Simulation summary

ordered Mg0.2Hg0.8S0.2Te0.8 (Imm2), neutral S_Te (site 1 of 4), relative to the pure elements, supercell of 50 atoms; DFT-LDA (remark: doubtful: it includes the strain energy of another functional's geometry); E_form: 0.18 eV